Computed values

AlB8 [P2_1/c]
functional: DFT (r2SCAN)
calculated density: 2.66 g cm⁻³
energy above the convex hull of competing phases: 19 meV per atom
E_coh: 5.92 eV per atom
DOS at the Fermi level: 0.04 per eV per atom

GdIrO3 [Imma]
functional: DFT (r2SCAN)
formation energy from the elements: -2.2 eV per atom

Cu3InO6 [P2_1/c]
functional: DFT (r2SCAN)
cell volume per atom: 10 Å³ per atom

AuInMoS4 [P-1]
functional: r2SCAN+rVV10
calculated lowest direct bandgap: 1.42 eV

In5Ge3 [P-3m1]
functional: PET-MAD, harmonic, on a structure that the potential relaxed and DFT didn't
frequency of the softest zone-centre optic mode with a machine-learning interatomic potential (negative when imaginary): 4 1/cm
highest Γ-point phonon frequency without LO-TO splitting (machine-learning potential): 298 1/cm
lowest vibrational wavenumber among modes that double the unit cell (machine-learned force field, negative when imaginary): -26 1/cm
most negative phonon frequency (MLIP, 0 if no imaginary modes): -26 1/cm
highest phonon wavenumber calculated with a machine-learning force field: 298 1/cm

Y2CrCo3 [R-3m]
functional: DFT (PBEsol)
bulk modulus: 141 GPa

La4NiMn3O12 [P-1], transition: Curie
functional: r2SCAN+U linear response, Monte Carlo
linear-response Curie temperature TC: 388 K

ReBr2Cl2 [P2/m]
functional: HSE06+D3
formation energy from the elements: -0.5 eV per atom